Calculated properties

| Compound | Space group | System | Functional | Density of states within about 0.4 eV of the Fermi level [states/eV per atom] |
|---|---|---|---|---|
| Cu₈In₃Sn | P3m1 | neutral In vacancy (next to 12 Cu, 1 In and 3 Sn), periodic cell with 36 atoms | DFT-r2SCAN | 0.269 |